DFT results

LaFe3(BO3)4 in R32 was studied in Boltzmann equation in r2SCAN+U, where its relative contribution of phonon coherences to the lattice thermal conductivity at 600 K (BTE, r2SCAN+U) equals 35.99 % and its r2SCAN+U BTE mode-averaged phonon linewidth normalized by frequency at 600 K equals 4.43 %.

orthorhombic HoFeO3 in Pnma, #62 was studied in Boltzmann equation in r2SCAN+U, where its relative contribution of phonon coherences to the lattice thermal conductivity at 600 K (BTE, r2SCAN+U) equals 23.53 % and its r2SCAN+U BTE mode-averaged phonon linewidth normalized by frequency at 600 K equals 5.55 %.